Compound  Space group  Method  Maximum phonon energy ħω_max (r²SCAN) [cm⁻¹]  ω_min at cell-doubling q-points (r2SCAN, negative if imaginary) [cm⁻¹]  r2SCAN ratio of the top to the bottom of the first phonon gap (1 if gapless)  CV per unit volume at 298 K (r²SCAN, harmonic) [MJ/(m³·K)]
Cu4BaO4  P4/nbm  r2SCAN, harmonic  678  25  1.48  2.348